DFT results

bare CoSi2(111), ending in a Si-Co-Si trilayer, surface Co atom (bonded to H and 7 Si; 0.6 Å below the adsorbate-free surface's top heavy atom) beside reacted SiH2(NEt2)2 (split into C8H21N2Si (on Co and Si) and H (on Co)), coverage 0.91 per nm²
functional: r2SCAN+rVV10
remark: other products may be lower
bond length Co-H: 1.57 Å
shortest bond length Co-Si: 2.26 Å
longest bond length Co-Si: 2.36 Å